First-principles data

WOF3 (001) surface in P212121, terminated by a half layer of F, with W beneath, from the bulk band edges by HSE06 => electron affinity 6.21 eV
Y2GeO5 in C2/c, (001) surface, ending in Y over O, from the bulk band edges by HSE06 => electron affinity 0.96 eV
Ba3Ga10GeO20 (100) surface in C2/m, terminated by 2 O, with Ba beneath, from the bulk band edges by r2SCAN => electron affinity 2.16 eV
Sr2Ir(OH)8 in P21/c, (100) surface, ending in H (out of OH) over O, H, O (out of OH) and Sr, from the bulk band edges by HSE06 => electron affinity 3.35 eV
Cd3TeS2 (010) surface in Fdd2, S-terminated, with Cd2Te beneath, from the bulk band edges by r²SCAN+rVV10 => electron affinity 4.76 eV
MgCd2Se3 (132) surface in Imm2, MgCd2Se3-terminated, with MgCd2Se3 beneath, from the bulk band edges by r²SCAN+rVV10 => electron affinity 4.51 eV
Ruddlesden–Popper Ba3Zr2O7 (100) surface, Ba3Zr2O7-terminated, with Ba3Zr2O7 beneath, from the bulk band edges by r2SCAN => electron affinity 0.82 eV
antifluorite Li2O (331) surface, Li-terminated, with O beneath, from the bulk band edges by r2SCAN => electron affinity -0.89 eV
Na3Ca2BiO6 (001) surface in Fddd, Na-terminated, with CaO2 beneath, from the bulk band edges by HSE06 => electron affinity 2.04 eV
PbSn3Te4 in Cmmm, (110) surface, ending in half a plane of PbSn over 2 Te, from the bulk band edges by HSE06 => electron affinity 3.36 eV
Sr2B2O5 (100) surface in P21/c, O-terminated, with Sr and O beneath, from the bulk band edges by HSE06 => electron affinity -0.34 eV
La2ScAlS6 (010) surface in P21/c, S-terminated, with S and La beneath, from the bulk band edges by r2SCAN => electron affinity 4.09 eV
Cu4TiSe4 (101) surface in I-42m, terminated by a half layer of Cu, with Se, Cu, Se and CuTi beneath, from the bulk band edges by HSE06 => electron affinity 3.21 eV
Co(C4H6N8)(N3)2 (001) surface in P-1, N-terminated, with N, N and Co beneath, from the bulk band edges by r²SCAN+rVV10 => electron affinity 4.84 eV
BaTa2O6 in Pbam, (010) surface, ending in half a plane of Ba over O, from the bulk band edges by HSE06 => electron affinity 2.24 eV
Hg3ZrS2Cl6 in P21/c, (100) surface, ending in Cl over Cl and Zr, from the bulk band edges by r²SCAN+rVV10 => electron affinity 5.22 eV
AgMg2AlSe4 in I-42m, (101) surface, ending in half a plane of Ag over Se, from the bulk band edges by r²SCAN+rVV10 => electron affinity 3.70 eV
LaCuOS (101) surface in P4/nmm, S-terminated, with CuO beneath, from the bulk band edges by r2SCAN => electron affinity 2.53 eV
Sr2MnZrO6 in Fm-3m, (311) surface, ending in 2 O (out of SrO3) over Zr, from the bulk band edges by HSE06 => electron affinity 3.83 eV
Zn2SnO4 (001) surface in P4122, terminated by a half layer of Zn, with ZnSnO4 beneath, from the bulk band edges by HSE06 => electron affinity 4.08 eV [experiment: Zn2SnO4 (Fd-3m): electron affinity = 4.1 eV]
SrGe2O5 (110) surface in P-1, terminated by 2 O, with O beneath, from the bulk band edges by HSE06 => electron affinity 3.40 eV
Hf2Pd2InBi in I-42d, (101) surface, ending in Pd over HfBi, Pd and HfIn, from the bulk band edges by HSE06 => electron affinity 3.64 eV
C16H14CaN2O4 in C2/c, (11-1) surface, ending in O (out of COH2) over H, half a plane of H, CH2 (out of COH2) and C3OH, from the bulk band edges by r²SCAN+rVV10 => electron affinity 2.97 eV
stannite-type Ag2ZnSnS4 (101) surface, S-terminated, with Sn beneath, from the bulk band edges by HSE06 => electron affinity 5.13 eV
Ba3HfSn2O9 (01-11) surface in P-3m1, HfSn2O6-terminated, with Ba3O3 beneath, from the bulk band edges by r2SCAN => electron affinity 2.69 eV
monoclinic PdSe2 (100) surface, Se-terminated, with Pd beneath, from the bulk band edges by HSE06 => electron affinity 5.36 eV [experiment: PdSe2 (Pbca): electron affinity = 4.35 eV (nanostructure, 10.5 nm thick nanosheet)]
SrBi2Ta2O9 in Cmc21, (100) surface, ending in O over Bi, from the bulk band edges by HSE06 => electron affinity 2.18 eV [experiment: SrBi2Ta2O9 (Cmc21): electron affinity = 3.4 eV (film, XPS)]
cubic SrSnO3 in Pm-3m, (100) surface, ending in SrO over SnO2, from the bulk band edges by r2SCAN => electron affinity 2.52 eV
Cu2CdGeTeSe3 (001) surface in Cm, terminated by a half layer of Cu, with 2 Se beneath, from the bulk band edges by HSE06 => electron affinity 4.51 eV
ordered CuInTe1.5S0.5 (110) surface in C2, Te-terminated, with In beneath, from the bulk band edges by r²SCAN+rVV10 => electron affinity 4.48 eV
β-SnF2 in P212121, (001) surface, ending in F over Sn, from the bulk band edges by HSE06 => electron affinity 2.04 eV
GaO (100) surface in P41212, GaO-terminated, with Ga beneath, from the bulk band edges by r2SCAN => electron affinity 2.80 eV